Relaxed structures from a DFT study of these cases:
- MoCl5 adsorbed on a full inhibitor layer of (dimethylamino)trimethylsilane (bound by SiMe3(NMe2) → SiC5H14N* + ½ H2; 2.2 per nm²) on bare Ru(10-10)
- the reaction MoCl5 → MoCl4* + Cl* at a full inhibitor layer of (dimethylamino)trimethylsilane (bound by SiMe3(NMe2) → SiC5H14N* + ½ H2; 2.2 per nm²) on bare Ru(10-10)
- MoCl5 adsorbed on a full inhibitor layer of (dimethylamino)trimethylsilane (bound by SiMe3(NMe2) → SiC5H14N* + ½ H2; 2.2 per nm²), less one molecule per cell, on bare Ru(10-10)
- the reaction MoCl5 → MoCl4* + Cl* at a full inhibitor layer of (dimethylamino)trimethylsilane (bound by SiMe3(NMe2) → SiC5H14N* + ½ H2; 2.2 per nm²), less one molecule per cell, on bare Ru(10-10)

They can include metastable forms and reference structures, such as a clean host or a free molecule. Learned potentials proposed many of the starting structures, and made any amorphous part.

A slab (C10Cl5H28MoN2Ru64Si2, net moment 0.5 μB), relaxed in r2SCAN+rVV10 with the first 32 atoms held:
112
Lattice="10.788 0 0 -5.394 8.5036 0 0 0 27.5" pbc="T T F"
Ru 0 1.063 6
Ru 2.697 1.063 6
Ru 5.394 1.063 6
Ru 8.091 1.063 6
Ru -2.697 5.315 6
Ru 0 5.315 6
Ru 2.697 5.315 6
Ru 5.394 5.315 6
Ru -1.349 3.189 6.779
Ru 1.349 3.189 6.779
Ru 4.046 3.189 6.779
Ru 6.743 3.189 6.779
Ru -4.045 7.441 6.779
Ru -1.348 7.441 6.779
Ru 1.349 7.441 6.779
Ru 4.046 7.441 6.779
Ru 1.349 1.063 8.336
Ru 4.045 1.063 8.336
Ru 6.743 1.063 8.336
Ru 9.44 1.063 8.336
Ru -1.349 5.315 8.336
Ru 1.349 5.315 8.336
Ru 4.046 5.315 8.336
Ru 6.743 5.315 8.336
Ru 0 3.189 9.114
Ru 2.697 3.189 9.114
Ru 5.394 3.189 9.114
Ru 8.091 3.189 9.114
Ru -2.697 7.441 9.114
Ru 0 7.441 9.114
Ru 2.697 7.441 9.114
Ru 5.394 7.441 9.114
Ru 0.009 1.057 10.703
Ru 2.689 1.062 10.713
Ru 5.392 1.075 10.714
Ru 8.092 1.057 10.712
Ru -2.714 5.313 10.67
Ru 0.001 5.32 10.701
Ru 2.718 5.308 10.676
Ru 5.39 5.307 10.713
Ru -4.05 7.43 11.442
Ru -1.347 3.202 11.475
Ru 1.367 3.201 11.483
Ru 4.052 3.19 11.515
Ru 6.738 3.202 11.473
Ru 1.344 7.434 11.479
Ru 4.058 7.431 11.461
Ru -1.357 7.45 11.484
Ru 1.316 1.018 12.961
Ru 9.44 1.031 12.977
Ru 6.73 1.109 12.986
Ru -1.355 5.332 12.988
Ru 1.34 5.309 13
Ru 4.035 5.346 12.988
Ru 6.734 5.337 12.986
Ru 4.048 1.095 13.068
Ru -0.014 3.228 13.681
Ru 8.123 3.157 13.687
Ru -2.728 7.396 13.747
Ru 0.004 7.422 13.7
Ru 2.682 7.442 13.689
Ru 2.716 3.163 13.806
Ru 5.467 3.247 13.811
Ru 5.348 7.426 13.847
H 4.006 0.793 14.974
C 3.311 1.678 15.248
Mo -0.111 5.37 15.356
H 9.539 0.474 15.644
H 2.389 1.171 15.564
H 0.465 0.654 15.73
Cl -1.268 3.205 15.703
Cl 1.369 7.359 15.699
C 5.074 8.382 15.744
Cl 1.861 4.097 15.836
H 4.145 5.133 15.874
Cl -2.278 6.552 15.883
H 5.866 5.542 15.98
N 5.477 3.474 16.072
C 5.085 4.878 16.352
H 7.223 2.366 16.548
H 7.394 4.138 16.63
Si 4.278 2.274 16.753
C 6.738 3.295 16.83
H -0.671 8.375 17.226
H 6.213 0.772 17.399
H 4.998 5.025 17.429
C 5.14 0.82 17.561
H 3.118 6.256 17.645
Si 4.952 8.036 17.624
H 2.241 0.267 17.676
Cl -0.129 5.416 17.808
H 6.536 3.28 17.91
H 0.228 1.944 18.034
H 9.278 1.736 18.133
H 2.99 4.053 18.104
H 2.56 7.841 18.133
C 3.419 3.064 18.223
C 3.405 7.152 18.194
N -4.456 7.27 18.345
C -0.555 1.26 18.368
H -2.369 7.44 18.526
C -3.261 8.073 18.51
H 4.977 0.878 18.64
H 2.622 2.399 18.565
H 4.162 3.097 19.028
H 7.128 5.523 19.194
H 3.505 6.885 19.249
H 5.361 5.647 19.279
C 6.288 6.216 19.336
H 2.113 0.154 19.445
H -0.488 1.181 19.458
H 6.365 6.616 20.359

A slab (C10Cl5H28MoN2Ru64Si2, net moment 0.3 μB), relaxed in r2SCAN+rVV10 with the first 32 atoms held:
112
Lattice="10.788 0 0 -5.394 8.5036 0 0 0 27.5" pbc="T T F"
Ru 0 1.063 6
Ru 2.697 1.063 6
Ru 5.394 1.063 6
Ru 8.091 1.063 6
Ru -2.697 5.315 6
Ru 0 5.315 6
Ru 2.697 5.315 6
Ru 5.394 5.315 6
Ru -1.349 3.189 6.779
Ru 1.349 3.189 6.779
Ru 4.046 3.189 6.779
Ru 6.743 3.189 6.779
Ru -4.045 7.441 6.779
Ru -1.348 7.441 6.779
Ru 1.349 7.441 6.779
Ru 4.046 7.441 6.779
Ru 1.349 1.063 8.336
Ru 4.045 1.063 8.336
Ru 6.743 1.063 8.336
Ru 9.44 1.063 8.336
Ru -1.349 5.315 8.336
Ru 1.349 5.315 8.336
Ru 4.046 5.315 8.336
Ru 6.743 5.315 8.336
Ru 0 3.189 9.114
Ru 2.697 3.189 9.114
Ru 5.394 3.189 9.114
Ru 8.091 3.189 9.114
Ru -2.697 7.441 9.114
Ru 0 7.441 9.114
Ru 2.697 7.441 9.114
Ru 5.394 7.441 9.114
Ru 0.009 1.06 10.701
Ru 2.689 1.061 10.717
Ru 5.393 1.074 10.712
Ru 8.091 1.057 10.713
Ru -2.714 5.313 10.67
Ru -0.002 5.319 10.702
Ru 2.718 5.307 10.677
Ru 5.387 5.306 10.709
Ru -4.053 7.431 11.443
Ru -1.347 3.201 11.478
Ru 1.362 3.2 11.484
Ru 4.05 3.189 11.512
Ru 6.733 3.204 11.47
Ru 1.341 7.431 11.479
Ru 4.06 7.431 11.458
Ru -1.351 7.451 11.489
Ru 1.319 1.021 12.962
Ru 9.441 1.029 12.978
Ru 6.728 1.109 12.988
Ru -1.356 5.33 12.99
Ru 1.339 5.303 13.003
Ru 4.031 5.345 12.983
Ru 6.741 5.339 12.979
Ru 4.06 1.094 13.068
Ru 8.113 3.15 13.686
Ru -0.019 3.223 13.69
Ru -2.725 7.403 13.737
Ru 0.012 7.419 13.703
Ru 2.683 7.442 13.684
Ru 2.72 3.151 13.808
Ru 5.465 3.273 13.806
Ru 5.355 7.43 13.845
H 4.091 0.822 14.987
C 3.385 1.693 15.259
Mo -0.115 5.351 15.354
H 9.58 0.539 15.615
H 2.479 1.176 15.6
H 0.505 0.739 15.665
Cl -1.338 3.218 15.701
Cl 1.433 7.246 15.707
C 5.122 8.461 15.719
H 3.968 5.202 15.775
Cl 1.774 3.96 15.853
H 5.653 5.75 15.906
Cl -2.205 6.639 15.883
N 5.432 3.666 16.048
C 4.916 5.034 16.277
H 7.323 4.464 16.538
Si 4.353 2.368 16.731
H 7.205 2.693 16.695
H 6.29 0.822 16.797
C 6.688 3.633 16.837
H 4.796 5.202 17.348
C 5.432 1.026 17.431
H 4.876 0.089 17.526
Si 5.034 8.165 17.608
H 2.369 0.231 17.694
Cl -0.138 5.411 17.812
H 3.136 6.45 17.848
H 0.443 2.048 17.931
H 6.461 3.757 17.904
H 2.618 8.114 18.038
H 2.941 3.992 18.13
H 9.502 1.911 18.178
C 3.466 3.047 18.238
C 3.437 7.42 18.24
C -0.335 1.397 18.336
N -4.421 7.3 18.322
H 5.799 1.301 18.422
C -3.196 8.049 18.526
H 2.744 2.312 18.599
H -2.334 7.375 18.579
H 4.224 3.152 19.022
H 5.28 5.742 19.242
H 3.51 7.335 19.328
H -0.181 1.323 19.418
H 7.043 5.621 19.379
C 6.196 6.318 19.374
H 2.172 0.138 19.457
H 6.15 6.782 20.374

A slab (C10Cl5H28MoN2Ru64Si2, net moment 0.2 μB), relaxed in r2SCAN+rVV10 with the first 32 atoms held:
112
Lattice="10.788 0 0 -5.394 8.5036 0 0 0 27.5" pbc="T T F"
Ru 0 1.063 6
Ru 2.697 1.063 6
Ru 5.394 1.063 6
Ru 8.091 1.063 6
Ru -2.697 5.315 6
Ru 0 5.315 6
Ru 2.697 5.315 6
Ru 5.394 5.315 6
Ru -1.349 3.189 6.779
Ru 1.349 3.189 6.779
Ru 4.046 3.189 6.779
Ru 6.743 3.189 6.779
Ru -4.045 7.441 6.779
Ru -1.348 7.441 6.779
Ru 1.349 7.441 6.779
Ru 4.046 7.441 6.779
Ru 1.349 1.063 8.336
Ru 4.045 1.063 8.336
Ru 6.743 1.063 8.336
Ru 9.44 1.063 8.336
Ru -1.349 5.315 8.336
Ru 1.349 5.315 8.336
Ru 4.046 5.315 8.336
Ru 6.743 5.315 8.336
Ru 0 3.189 9.114
Ru 2.697 3.189 9.114
Ru 5.394 3.189 9.114
Ru 8.091 3.189 9.114
Ru -2.697 7.441 9.114
Ru 0 7.441 9.114
Ru 2.697 7.441 9.114
Ru 5.394 7.441 9.114
Ru 0.006 1.057 10.698
Ru 2.689 1.059 10.712
Ru 5.392 1.077 10.726
Ru 8.09 1.062 10.716
Ru -2.718 5.315 10.662
Ru 0.003 5.322 10.692
Ru 2.715 5.306 10.668
Ru 5.393 5.307 10.708
Ru -4.049 7.433 11.443
Ru -1.349 3.206 11.466
Ru 1.364 3.206 11.479
Ru 4.053 3.195 11.512
Ru 6.733 3.189 11.49
Ru -1.351 7.449 11.484
Ru 1.347 7.438 11.478
Ru 4.053 7.434 11.464
Ru 1.322 1.024 12.956
Ru 9.46 1.04 12.969
Ru 6.738 1.095 13.017
Ru -1.362 5.331 12.968
Ru 1.335 5.319 13.001
Ru 4.035 5.349 12.986
Ru 6.732 5.337 12.977
Ru 4.03 1.104 13.069
Ru -0.019 3.234 13.675
Ru 8.14 3.172 13.684
Ru -2.729 7.4 13.74
Ru -0.001 7.42 13.73
Ru 2.714 7.39 13.706
Ru 2.714 3.171 13.806
Ru 5.458 3.28 13.825
Ru 5.364 7.419 13.828
H 4.003 0.831 14.999
Cl 6.854 0.161 15.32
C 3.317 1.715 15.278
Mo -0.089 5.4 15.286
H 9.691 0.653 15.538
H 2.396 1.206 15.59
H 0.618 0.651 15.699
Cl -1.28 3.262 15.719
C 5.15 8.467 15.68
Cl 1.889 4.184 15.8
H 4.171 5.144 15.84
Cl -2.296 6.544 15.872
H 5.888 5.548 15.991
N 5.486 3.484 16.118
C 5.093 4.897 16.355
H 7.215 2.387 16.698
H 7.393 4.16 16.691
Si 4.254 2.316 16.799
C 6.727 3.331 16.914
H -0.477 8.415 17.172
H 3.061 6.349 17.322
H 4.975 5.071 17.424
Si 4.88 8.104 17.529
H 2.191 0.198 17.643
Cl 0.143 5.831 17.631
C 5.017 0.858 17.698
H 2.451 7.935 17.707
C 3.271 7.244 17.905
H 6.068 0.983 17.956
H 0.162 1.989 18.037
H 6.493 3.376 17.986
H 9.205 1.793 18.105
H 2.987 4.163 18.093
C 3.363 3.154 18.226
C -0.635 1.302 18.334
N -4.593 7.282 18.315
H 2.52 2.523 18.519
C -3.37 8.037 18.494
H 4.476 0.753 18.642
H -2.504 7.371 18.555
H 3.2 6.982 18.964
H 4.064 3.145 19.069
H 5.075 5.799 19.31
H 2.003 0.15 19.41
H -0.582 1.178 19.421
H 6.832 5.599 19.397
C 6.018 6.336 19.397
H 6.026 6.829 20.383

A slab (C5Cl5H14MoNRu64Si, net moment 0.1 μB), relaxed in r2SCAN+rVV10 with the first 32 atoms held:
91
Lattice="10.788 0 0 -5.394 8.5036 0 0 0 25" pbc="T T F"
Ru 0 1.063 6
Ru 2.697 1.063 6
Ru 5.394 1.063 6
Ru 8.091 1.063 6
Ru -2.697 5.315 6
Ru 0 5.315 6
Ru 2.697 5.315 6
Ru 5.394 5.315 6
Ru -1.349 3.189 6.779
Ru 1.349 3.189 6.779
Ru 4.046 3.189 6.779
Ru 6.743 3.189 6.779
Ru -4.045 7.441 6.779
Ru -1.348 7.441 6.779
Ru 1.349 7.441 6.779
Ru 4.046 7.441 6.779
Ru 1.349 1.063 8.336
Ru 4.045 1.063 8.336
Ru 6.743 1.063 8.336
Ru 9.44 1.063 8.336
Ru -1.349 5.315 8.336
Ru 1.349 5.315 8.336
Ru 4.046 5.315 8.336
Ru 6.743 5.315 8.336
Ru 0 3.189 9.114
Ru 2.697 3.189 9.114
Ru 5.394 3.189 9.114
Ru 8.091 3.189 9.114
Ru -2.697 7.441 9.114
Ru 0 7.441 9.114
Ru 2.697 7.441 9.114
Ru 5.394 7.441 9.114
Ru -0.002 1.064 10.701
Ru 2.697 1.061 10.7
Ru 5.394 1.062 10.701
Ru 8.091 1.063 10.701
Ru -2.716 5.315 10.683
Ru -0.001 5.314 10.711
Ru 2.717 5.31 10.681
Ru 5.394 5.308 10.715
Ru -1.353 3.205 11.492
Ru 1.353 3.199 11.486
Ru 4.046 3.184 11.472
Ru 6.734 3.194 11.472
Ru -4.048 7.442 11.464
Ru -1.353 7.438 11.489
Ru 1.351 7.432 11.49
Ru 4.058 7.437 11.452
Ru 1.338 1.047 12.993
Ru 9.449 1.041 12.979
Ru 4.051 1.09 12.988
Ru 6.73 1.097 12.977
Ru -1.352 5.333 13.024
Ru 1.348 5.309 13.021
Ru 4.027 5.317 12.989
Ru 6.757 5.315 13.003
Ru 2.676 3.15 13.745
Ru -0.018 3.22 13.724
Ru 8.092 3.155 13.713
Ru 0.021 7.419 13.727
Ru 5.385 7.443 13.689
Ru 2.723 7.458 13.711
Ru 5.416 3.156 13.776
Ru -2.709 7.47 13.761
Mo -0.015 5.328 15.389
C 5.568 4.195 15.57
H 4.772 4.952 15.647
H 6.522 4.728 15.714
Cl -1.407 3.271 15.764
Cl 1.472 7.322 15.752
Cl 1.997 3.909 15.865
Cl -2.125 6.687 15.895
H 4.986 0.868 16.254
H 3.46 1.681 16.558
C 4.466 1.526 16.953
Si 5.366 3.139 17.179
H 6.819 0.716 17.71
H 8.458 1.381 17.771
Cl 0.034 5.387 17.796
H 4.374 0.998 17.907
N 6.906 2.806 17.881
H 3.466 4.547 17.989
H 7.41 4.84 18.118
C 7.436 1.49 18.159
C 4.467 4.303 18.343
H -2.068 3.716 18.441
C 7.643 3.864 18.548
H 5.012 5.241 18.468
H 7.477 1.302 19.241
H 4.374 3.835 19.327
H 7.416 3.903 19.623

A slab (C5Cl5H14MoNRu64Si, net moment 0.9 μB), relaxed in r2SCAN+rVV10 with the first 32 atoms held:
91
Lattice="10.788 0 0 -5.394 8.5036 0 0 0 25" pbc="T T F"
Ru 0 1.063 6
Ru 2.697 1.063 6
Ru 5.394 1.063 6
Ru 8.091 1.063 6
Ru -2.697 5.315 6
Ru 0 5.315 6
Ru 2.697 5.315 6
Ru 5.394 5.315 6
Ru -1.349 3.189 6.779
Ru 1.349 3.189 6.779
Ru 4.046 3.189 6.779
Ru 6.743 3.189 6.779
Ru -4.045 7.441 6.779
Ru -1.348 7.441 6.779
Ru 1.349 7.441 6.779
Ru 4.046 7.441 6.779
Ru 1.349 1.063 8.336
Ru 4.045 1.063 8.336
Ru 6.743 1.063 8.336
Ru 9.44 1.063 8.336
Ru -1.349 5.315 8.336
Ru 1.349 5.315 8.336
Ru 4.046 5.315 8.336
Ru 6.743 5.315 8.336
Ru 0 3.189 9.114
Ru 2.697 3.189 9.114
Ru 5.394 3.189 9.114
Ru 8.091 3.189 9.114
Ru -2.697 7.441 9.114
Ru 0 7.441 9.114
Ru 2.697 7.441 9.114
Ru 5.394 7.441 9.114
Ru 0.009 1.063 10.705
Ru 2.7 1.059 10.698
Ru 5.385 1.067 10.724
Ru 8.083 1.062 10.696
Ru -2.703 5.316 10.69
Ru 0.005 5.323 10.703
Ru 2.696 5.313 10.711
Ru 5.391 5.302 10.706
Ru -1.357 3.194 11.469
Ru 1.35 3.184 11.476
Ru 4.043 3.193 11.492
Ru 6.733 3.2 11.472
Ru -4.042 7.435 11.467
Ru -1.355 7.437 11.473
Ru 1.354 7.438 11.464
Ru 4.049 7.443 11.483
Ru 1.351 1.041 12.985
Ru 4.047 1.069 13.01
Ru 6.761 1.125 12.985
Ru 9.428 1.072 12.992
Ru -1.333 5.318 12.987
Ru 1.358 5.305 12.977
Ru 4.052 5.314 13.006
Ru 6.725 5.304 12.993
Ru -0.015 3.1 13.683
Ru 8.111 3.193 13.736
Ru 2.692 7.444 13.713
Ru 5.389 7.444 13.691
Ru 0.001 7.488 13.711
Ru 2.714 3.2 13.759
Ru 5.386 3.207 13.812
Ru -2.708 7.354 13.794
H 3.515 1.174 15.446
Cl 1.025 4.454 15.392
C 2.856 2.053 15.513
Mo -0.895 6.039 15.576
H 1.875 1.665 15.81
Cl 1.264 7.621 15.776
Cl -2.01 3.89 15.912
H 6.689 4.97 15.947
H 7.094 2.114 15.977
N 5.332 3.339 16.096
Cl -2.834 7.363 16.172
H 5.031 5.421 16.269
C 5.804 4.688 16.497
H 5.663 1.313 16.569
C 6.213 2.249 16.597
Si 3.695 3.02 16.862
H 2.978 5.465 16.904
H 6.527 2.445 17.628
C 3.043 4.613 17.578
H 6.034 4.719 17.569
Cl -0.517 5.838 17.936
H 2.047 4.449 17.994
H 4.115 0.864 18.122
C 3.831 1.891 18.353
H 3.699 4.887 18.41
H 2.84 1.859 18.817
H 4.522 2.283 19.103

A slab (C5Cl5H14MoNRu64Si, net moment 0.1 μB), relaxed in r2SCAN+rVV10 with the first 32 atoms held:
91
Lattice="10.788 0 0 -5.394 8.5036 0 0 0 25" pbc="T T F"
Ru 0 1.063 6
Ru 2.697 1.063 6
Ru 5.394 1.063 6
Ru 8.091 1.063 6
Ru -2.697 5.315 6
Ru 0 5.315 6
Ru 2.697 5.315 6
Ru 5.394 5.315 6
Ru -1.349 3.189 6.779
Ru 1.349 3.189 6.779
Ru 4.046 3.189 6.779
Ru 6.743 3.189 6.779
Ru -4.045 7.441 6.779
Ru -1.348 7.441 6.779
Ru 1.349 7.441 6.779
Ru 4.046 7.441 6.779
Ru 1.349 1.063 8.336
Ru 4.045 1.063 8.336
Ru 6.743 1.063 8.336
Ru 9.44 1.063 8.336
Ru -1.349 5.315 8.336
Ru 1.349 5.315 8.336
Ru 4.046 5.315 8.336
Ru 6.743 5.315 8.336
Ru 0 3.189 9.114
Ru 2.697 3.189 9.114
Ru 5.394 3.189 9.114
Ru 8.091 3.189 9.114
Ru -2.697 7.441 9.114
Ru 0 7.441 9.114
Ru 2.697 7.441 9.114
Ru 5.394 7.441 9.114
Ru -0.004 1.07 10.702
Ru 2.703 1.066 10.705
Ru 5.392 1.064 10.705
Ru 8.086 1.067 10.717
Ru -2.711 5.309 10.671
Ru -0.003 5.311 10.713
Ru 2.71 5.318 10.67
Ru 5.394 5.311 10.708
Ru -1.356 3.194 11.502
Ru 1.352 3.199 11.492
Ru 4.05 3.199 11.458
Ru 6.741 3.188 11.48
Ru -4.056 7.433 11.454
Ru -1.354 7.421 11.482
Ru 1.355 7.44 11.491
Ru 4.045 7.44 11.462
Ru 1.344 1.034 12.985
Ru 9.459 1.044 13
Ru 4.016 1.089 12.967
Ru 6.729 1.082 13.023
Ru -1.343 5.285 13.023
Ru 1.359 5.325 13.015
Ru 4.027 5.303 12.982
Ru 6.75 5.317 12.987
Ru 0.041 3.219 13.745
Ru 2.707 3.176 13.715
Ru 5.418 3.232 13.745
Ru -2.725 7.44 13.709
Ru -0.024 7.409 13.704
Ru 5.403 7.434 13.68
Ru 2.726 7.466 13.743
Ru 8.088 3.177 13.825
C 6.377 2.045 15.22
H 6.144 0.958 15.279
Mo 0.076 5.372 15.393
H 7.467 2.078 15.488
Cl -1.399 7.363 15.739
Cl 1.43 3.302 15.775
Cl -1.948 4.091 15.908
Cl 2.179 6.735 15.899
H 4.444 4.78 16.161
H 3.503 1.555 16.399
H 6.137 5.17 16.489
C 5.286 4.576 16.828
Si 5.635 2.749 16.901
C 4.095 1.78 17.287
H 6.643 0.358 17.821
H 4.333 0.839 17.786
H 4.994 4.917 17.828
Cl 0.107 5.439 17.816
H 8.305 0.95 17.965
H 3.477 2.373 17.967
N 6.81 2.441 18.115
C 7.278 1.085 18.332
H 8.649 3.347 18.641
H 7.263 4.437 18.594
C 7.576 3.427 18.851
H 7.27 0.84 19.4
H 7.433 3.285 19.929

A slab (C5H14NRu64Si, net moment 0.1 μB), relaxed in r2SCAN+rVV10 with the first 32 atoms held:
85
Lattice="10.788 0 0 -5.394 8.5036 0 0 0 27.5" pbc="T T F"
Ru 0 1.063 6
Ru 2.697 1.063 6
Ru 5.394 1.063 6
Ru 8.091 1.063 6
Ru -2.697 5.315 6
Ru 0 5.315 6
Ru 2.697 5.315 6
Ru 5.394 5.315 6
Ru -1.349 3.189 6.779
Ru 1.349 3.189 6.779
Ru 4.046 3.189 6.779
Ru 6.743 3.189 6.779
Ru -4.045 7.441 6.779
Ru -1.348 7.441 6.779
Ru 1.349 7.441 6.779
Ru 4.046 7.441 6.779
Ru 1.349 1.063 8.336
Ru 4.045 1.063 8.336
Ru 6.743 1.063 8.336
Ru 9.44 1.063 8.336
Ru -1.349 5.315 8.336
Ru 1.349 5.315 8.336
Ru 4.046 5.315 8.336
Ru 6.743 5.315 8.336
Ru 0 3.189 9.114
Ru 2.697 3.189 9.114
Ru 5.394 3.189 9.114
Ru 8.091 3.189 9.114
Ru -2.697 7.441 9.114
Ru 0 7.441 9.114
Ru 2.697 7.441 9.114
Ru 5.394 7.441 9.114
Ru -0.006 1.065 10.697
Ru 2.702 1.065 10.7
Ru 5.396 1.064 10.706
Ru 8.086 1.067 10.706
Ru -2.697 5.311 10.691
Ru -0.001 5.315 10.7
Ru 2.694 5.314 10.7
Ru 5.39 5.315 10.692
Ru -1.343 3.188 11.467
Ru 1.348 3.185 11.47
Ru 4.042 3.191 11.46
Ru 6.734 3.191 11.463
Ru -4.046 7.443 11.456
Ru -1.351 7.438 11.46
Ru 1.348 7.45 11.479
Ru 4.042 7.438 11.463
Ru 1.348 1.058 13.012
Ru 4.031 1.06 12.999
Ru 6.737 1.072 13.046
Ru 9.454 1.058 13.003
Ru -1.348 5.303 13.004
Ru 1.35 5.313 13.01
Ru 4.038 5.304 13.003
Ru 6.738 5.323 12.993
Ru 0.02 3.187 13.703
Ru 2.685 3.184 13.695
Ru 5.429 3.223 13.738
Ru 8.1 3.228 13.723
Ru -2.703 7.441 13.688
Ru -0.024 7.411 13.691
Ru 2.717 7.424 13.697
Ru 5.394 7.44 13.687
H 6.75 1.01 15.079
C 6.653 2.149 15.104
H 7.73 2.469 15.424
H 3.538 1.484 16.383
H 4.364 4.337 16.503
H 4.663 0.154 16.576
Si 5.802 2.362 16.811
H 6.028 4.839 16.753
C 4.402 1.144 16.961
C 5.27 4.123 17.077
H 8.295 0.439 17.157
H 8.894 2.888 17.419
H 1.339 8.397 17.806
C 7.546 0.606 17.952
H 4.104 1.04 18.008
N 7.042 1.97 17.962
H 5.056 4.291 18.137
C 8.111 2.925 18.197
H 7.72 3.942 18.235
H 8.026 0.376 18.909
H 8.596 2.714 19.156

A slab (C5Cl5H14MoNRu64Si, net moment 0.3 μB), relaxed in r2SCAN+rVV10 with the first 32 atoms held:
91
Lattice="10.788 0 0 -5.394 8.5036 0 0 0 25" pbc="T T F"
Ru 0 1.063 6
Ru 2.697 1.063 6
Ru 5.394 1.063 6
Ru 8.091 1.063 6
Ru -2.697 5.315 6
Ru 0 5.315 6
Ru 2.697 5.315 6
Ru 5.394 5.315 6
Ru -1.349 3.189 6.779
Ru 1.349 3.189 6.779
Ru 4.046 3.189 6.779
Ru 6.743 3.189 6.779
Ru -4.045 7.441 6.779
Ru -1.348 7.441 6.779
Ru 1.349 7.441 6.779
Ru 4.046 7.441 6.779
Ru 1.349 1.063 8.336
Ru 4.045 1.063 8.336
Ru 6.743 1.063 8.336
Ru 9.44 1.063 8.336
Ru -1.349 5.315 8.336
Ru 1.349 5.315 8.336
Ru 4.046 5.315 8.336
Ru 6.743 5.315 8.336
Ru 0 3.189 9.114
Ru 2.697 3.189 9.114
Ru 5.394 3.189 9.114
Ru 8.091 3.189 9.114
Ru -2.697 7.441 9.114
Ru 0 7.441 9.114
Ru 2.697 7.441 9.114
Ru 5.394 7.441 9.114
Ru 0.007 1.066 10.698
Ru 2.702 1.075 10.701
Ru 5.39 1.082 10.701
Ru 8.086 1.068 10.695
Ru -2.725 5.322 10.674
Ru 0 5.312 10.694
Ru 2.723 5.316 10.681
Ru 5.396 5.302 10.719
Ru -1.363 3.194 11.464
Ru 1.362 3.195 11.485
Ru 4.042 3.184 11.483
Ru 6.738 3.183 11.483
Ru -4.035 7.429 11.475
Ru -1.347 7.424 11.477
Ru 1.354 7.416 11.473
Ru 4.049 7.421 11.467
Ru 9.448 1.041 12.958
Ru 1.348 1.057 12.988
Ru 4.054 1.08 12.999
Ru 6.728 1.083 12.984
Ru -1.368 5.31 12.996
Ru 1.358 5.278 13.024
Ru 4.018 5.262 13.012
Ru 6.757 5.281 12.999
Ru -0.012 3.232 13.724
Ru 8.119 3.151 13.712
Ru 0.007 7.407 13.672
Ru -2.659 7.499 13.731
Ru 2.683 7.517 13.691
Ru 5.401 7.541 13.696
Ru 2.647 3.203 13.825
Ru 5.39 3.101 13.894
Cl 5.44 5.631 15.085
Mo 0.03 5.291 15.281
H 2.557 1.232 15.666
C 2.446 2.324 15.722
Cl -1.348 3.206 15.728
H 4.833 0.546 15.83
H 6.568 0.917 15.768
Cl 1.789 6.969 15.806
Cl -1.981 6.722 15.908
H 1.459 2.503 16.163
N 5.361 2.578 16.175
C 5.634 1.128 16.286
H 7.362 2.716 16.81
H 6.524 4.273 16.814
H 3.468 5.389 16.83
Si 3.725 2.891 16.941
C 6.417 3.21 17.01
H 5.739 0.825 17.333
C 3.685 4.634 17.579
Cl 0.318 4.936 17.626
H 6.194 3.067 18.074
H 4.625 4.894 18.068
H 3.524 0.723 18.202
H 2.894 4.692 18.327
C 3.565 1.785 18.448
H 2.619 2.051 18.93
H 4.356 1.94 19.186
